Formula	Symmetry	Case	Functional	Remark	Result
MgNiO₂	I4₁/amd, tetragonal	temperature: 300, grain: 20, mass of: Mg, mass: 58.7	Boltzmann equation in r2SCAN+U, with Mg's mass set to 58.7	without scattering by spins	mean lattice thermal conductivity at 300 K by the Boltzmann equation in r2SCAN+U, with one element's mass changed 38.58 W/(m K); lattice thermal conductivity in its best direction at 300 K by the Boltzmann equation in r2SCAN+U, with one element's mass changed 39.04 W/(m K); lattice thermal conductivity in its worst direction at 300 K by the Boltzmann equation in r2SCAN+U, with one element's mass changed 37.67 W/(m K); ratio of the best direction's lattice thermal conductivity to the worst's at 300 K by the Boltzmann equation in r2SCAN+U, with one element's mass changed 1.04; mean lattice thermal conductivity with one isotope of each element at 300 K by the Boltzmann equation in r2SCAN+U, with one element's mass changed 39.79 W/(m K); lattice thermal conductivity along a at 300 K by the Boltzmann equation in r2SCAN+U, with one element's mass changed 39.04 W/(m K)
PbCu₂O₂	C2/c, monoclinic	temperature: 300, mass of: Pb, mass: 85.5	Boltzmann equation in r2SCAN+U, with Pb's mass set to 85.5	-	mean lattice thermal conductivity at 300 K by the Boltzmann equation in r2SCAN+U, with one element's mass changed 3.18 W/(m K); lattice thermal conductivity in its best direction at 300 K by the Boltzmann equation in r2SCAN+U, with one element's mass changed 4.04 W/(m K); lattice thermal conductivity in its worst direction at 300 K by the Boltzmann equation in r2SCAN+U, with one element's mass changed 2.64 W/(m K); ratio of the best direction's lattice thermal conductivity to the worst's at 300 K by the Boltzmann equation in r2SCAN+U, with one element's mass changed 1.53; mean lattice thermal conductivity with one isotope of each element at 300 K by the Boltzmann equation in r2SCAN+U, with one element's mass changed 3.20 W/(m K); mean width of the phonons, as a share of their frequency, at 300 K by the Boltzmann equation in r2SCAN+U, with one element's mass changed 2.32 %
WMo₂O₆	P4₂/mnm, tetragonal	temperature: 300, mass of: W, mass: 96.0	Boltzmann equation in r2SCAN+U, with W's mass set to 96	without scattering by spins	mean lattice thermal conductivity at 300 K by the Boltzmann equation in r2SCAN+U, with one element's mass changed 28.08 W/(m K); lattice thermal conductivity in its best direction at 300 K by the Boltzmann equation in r2SCAN+U, with one element's mass changed 28.79 W/(m K); lattice thermal conductivity in its worst direction at 300 K by the Boltzmann equation in r2SCAN+U, with one element's mass changed 26.68 W/(m K); ratio of the best direction's lattice thermal conductivity to the worst's at 300 K by the Boltzmann equation in r2SCAN+U, with one element's mass changed 1.08; mean lattice thermal conductivity with one isotope of each element at 300 K by the Boltzmann equation in r2SCAN+U, with one element's mass changed 29.09 W/(m K); lattice thermal conductivity along a at 300 K by the Boltzmann equation in r2SCAN+U, with one element's mass changed 28.79 W/(m K)
CuZn4O5	I-4	temperature: 300, mass of: Cu, mass: 20.0	Boltzmann equation in r2SCAN+U, with Cu's mass set to 20	without scattering by spins	mean lattice thermal conductivity at 300 K by the Boltzmann equation in r2SCAN+U, with one element's mass changed 4.82 W/(m K); lattice thermal conductivity in its best direction at 300 K by the Boltzmann equation in r2SCAN+U, with one element's mass changed 5.62 W/(m K); lattice thermal conductivity in its worst direction at 300 K by the Boltzmann equation in r2SCAN+U, with one element's mass changed 4.43 W/(m K); ratio of the best direction's lattice thermal conductivity to the worst's at 300 K by the Boltzmann equation in r2SCAN+U, with one element's mass changed 1.27; mean lattice thermal conductivity with one isotope of each element at 300 K by the Boltzmann equation in r2SCAN+U, with one element's mass changed 4.90 W/(m K); lattice thermal conductivity along a at 300 K by the Boltzmann equation in r2SCAN+U, with one element's mass changed 4.43 W/(m K)
RbKNi4Co2O12	C2/m	temperature: 300, mass of: K, mass: 85.5	Boltzmann equation in r2SCAN+U, with K's mass set to 85.5	-	mean lattice thermal conductivity at 300 K by the Boltzmann equation in r2SCAN+U, with one element's mass changed 43.24 W/(m K); lattice thermal conductivity in its best direction at 300 K by the Boltzmann equation in r2SCAN+U, with one element's mass changed 68.45 W/(m K); lattice thermal conductivity in its worst direction at 300 K by the Boltzmann equation in r2SCAN+U, with one element's mass changed 1.59 W/(m K); ratio of the best direction's lattice thermal conductivity to the worst's at 300 K by the Boltzmann equation in r2SCAN+U, with one element's mass changed 43.09; mean lattice thermal conductivity with one isotope of each element at 300 K by the Boltzmann equation in r2SCAN+U, with one element's mass changed 47.20 W/(m K); mean width of the phonons, as a share of their frequency, at 300 K by the Boltzmann equation in r2SCAN+U, with one element's mass changed 0.58 %
NiGe(BO₃)₂	R3̄, rhombohedral	temperature: 300, mass of: Ge, mass: 118.7	Boltzmann equation in r2SCAN+U, with Ge's mass set to 118.7	without scattering by spins	mean lattice thermal conductivity at 300 K by the Boltzmann equation in r2SCAN+U, with one element's mass changed 19.17 W/(m K); lattice thermal conductivity in its best direction at 300 K by the Boltzmann equation in r2SCAN+U, with one element's mass changed 21.20 W/(m K); lattice thermal conductivity in its worst direction at 300 K by the Boltzmann equation in r2SCAN+U, with one element's mass changed 15.09 W/(m K); ratio of the best direction's lattice thermal conductivity to the worst's at 300 K by the Boltzmann equation in r2SCAN+U, with one element's mass changed 1.41; mean lattice thermal conductivity with one isotope of each element at 300 K by the Boltzmann equation in r2SCAN+U, with one element's mass changed 20.29 W/(m K); lattice thermal conductivity along a at 300 K by the Boltzmann equation in r2SCAN+U, with one element's mass changed 21.20 W/(m K)